{"compound": "GeBi4STe6", "space_group": "P-3m1", "method": "rev-vdW-DF2", "E_form [eV/atom]": -0.3}
{"compound": "GaVO4", "space_group": "Cmcm", "system": "+0.75% uniaxial strain along [100]", "method": "rSCAN", "calculated Eg (direct) [eV]": 3.621}
{"compound": "Sr6Ga2O", "space_group": "Fm-3m", "method": "MACE-MPA-0 (machine-learned potential)", "bulk modulus B [GPa]": 22}
{"compound": "Hf5Ga3", "space_group": "P4/mmm", "method": "PET-OMat-S (machine-learned potential)", "remark": "doubtful: it relaxed to a cell whose proportions differ from the given one's by over 8%", "lowest zone-centre optic mode frequency (negative when imaginary) [cm^-1]": 48.65}
{"compound": "Cu2ZnCdGa2S6", "space_group": "P1", "system": "ε_biax = -1.2% in the (001) plane", "method": "HSE06", "calculated electronic band gap [eV]": 1.7}
{"compound": "C28H24N2O4S4", "space_group": "P-1", "system": "under an applied pressure of 2 GPa", "method": "rVV10", "remark": "doubtful: the cell isn't fully relaxed", "average electron effective mass [m_e]": 1.65}
{"compound": "MoPt3", "space_group": "R-3m", "method": "HSE06", "atomic volume [Å^3/atom]": 15}
{"compound": "C10H8As3O6Ta", "space_group": "C2", "method": "r²SCAN+D3(BJ)", "⟨d⟩ from the Ta site to its 2 NNs [Å]": 1.770}
{"compound": "UMn2Ge2", "space_group": "I4/mmm", "system": "ε_biax = +3.6% in the (001) plane", "method": "PBEsol+SOC", "near-Fermi-level density of states (DOS, window half-width ≈ 0.2 eV) [states/eV per atom]": 1.937, "largest atomic spin magnetic moment [Bohr magnetons]": 1.702}
{"compound": "MgBe3Te4", "space_group": "P-43m", "method": "BLYP", "calculated Eg (direct) [eV]": 2.265}
{"compound": "Pd3Co2AgIn2", "space_group": "R3m", "method": "SevenNet-0 (machine-learned potential)", "remark": "without LO-TO splitting", "top zone-centre optical mode [cm^-1]": 181}
{"compound": "K2ZrI4Br2", "space_group": "I4/m", "method": "LDA", "reciprocal of the direction-averaged inverse hole effective mass [m_e]": 0.538}
{"compound": "CdZrN2", "space_group": "I4_1/amd", "method": "PBEsol", "E_form [eV/atom]": -0.8}
{"compound": "HgIn2O4", "space_group": "Fd-3m", "method": "HSE06", "theoretical density [g/cc]": 8.218, "mean distance to the closest neighbouring atom [Å]": 2.196, "a [Å]": 9.279, "⟨d⟩ from the Hg site to its 4 NNs [Å]": 2.256}
{"compound": "C4H7I2NS2", "space_group": "Cc", "system": "under an applied pressure of 2.5 GPa", "method": "LDA", "remark": "doubtful", "average electron effective mass [m_e]": 7.05}
{"compound": "MnCr2SnO6", "space_group": "R3", "method": "HSE06", "largest atomic spin magnetic moment [Bohr magnetons]": 4.550}
{"compound": "Cu4CdHgCl8", "space_group": "Amm2", "system": "on the lattice of Cu4CdHgBr8", "method": "GFN1-xTB (tight binding)", "average electron effective mass [m_e]": 0.49}
{"compound": "D019 Ti3In", "space_group": "P6_3/mmc", "system": "ε_biax = -0.5% in the (0001) plane", "method": "PBEsol+DMFT", "largest local d moment surviving at long times in the paramagnet [Bohr magnetons]": 0.229, "largest instantaneous d-electron local moment [Bohr magnetons]": 1.692, "quasiparticle mass enhancement factor m*/mb": 1.296}
{"compound": "HfTiSe2Te2", "space_group": "P-3m1", "method": "LDA", "remark": "doubtful", "near-Fermi-level density of states (DOS, window half-width ≈ 0.2 eV) [states/eV per atom]": 0.484}
{"compound": "HfSiGe2O8", "space_group": "C2/m", "system": "C2/m order with 33% unlike pairs", "method": "HSE06", "theoretical density [g/cc]": 6.835, "mean distance to the closest neighbouring atom [Å]": 1.844, "a [Å]": 12.60, "cell length b [Å]": 5.808, "c [Å]": 8.948, "angle between the a and c axes of the conventional cell [degrees]": 134.6}
{"compound": "Ni3AgCu2Al2", "space_group": "Pmmm", "system": "at the lattice parameters of Pt3AgCu2Al2", "method": "r²SCAN", "bulk modulus B [GPa]": 75}
{"compound": "Ba2FeF6", "space_group": "I4/mmm", "method": "r²SCAN", "atomic volume [Å^3/atom]": 15}
{"compound": "BaMn3O4", "space_group": "Cmmm", "method": "HSE06", "largest atomic spin magnetic moment [Bohr magnetons]": 4.297}
{"compound": "C20H8S2", "space_group": "P2_1/c", "method": "LDA", "average electron effective mass [m_e]": 7.07}
{"compound": "K2Sn4SeS7", "space_group": "P1", "system": "ε_biax = +3% in the (010) plane", "method": "EV93", "remark": "doubtful", "reciprocal of the direction-averaged inverse hole effective mass [m_e]": 3.240}
{"compound": "barium hexafluoronickelate(IV)", "space_group": "R-3m", "system": "(0001) biaxial strain, ε∥ = +4.5%, ε⊥ = 0", "method": "r²SCAN-L", "calculated Eg (direct) [eV]": 1.752}
{"compound": "Ti2Pt3", "space_group": "Cmcm", "system": "+0.8% uniaxial strain along [001]", "method": "r²SCAN", "near-Fermi-level density of states (DOS, window half-width ≈ 0.2 eV) [states/eV per atom]": 0.578, "E_strained − E_unstrained [meV per atom]": 0.712, "uniaxial tensile stress (negative in compression) [GPa]": 1.977}
{"compound": "CoPt2Cu3", "space_group": "Pmmm", "method": "LDA", "near-Fermi-level density of states (DOS, window half-width ≈ 0.2 eV) [states/eV per atom]": 0.747, "spin polarization ratio near the Fermi energy [%]": -46.28, "largest atomic spin magnetic moment [Bohr magnetons]": 1.775}
{"compound": "Au4ZrS4", "space_group": "I-42m", "method": "HSE06", "calculated electronic band gap [eV]": 0.6}
{"compound": "AgRh2CoAl4", "space_group": "R-3m", "method": "r²SCAN", "atomic volume [Å^3/atom]": 13}
{"compound": "chromium(III) oxychloride", "system": "2D sheet, uniaxially strained in-plane by -1%, normal to a shortest lattice vector", "method": "PBEsol", "EA [eV]": 4.9}
{"compound": "K2Au2ZrTe4", "space_group": "P2", "system": "C222 chemical order, 50% hetero-pairs", "method": "B1WC", "calculated electronic band gap [eV]": 1.5}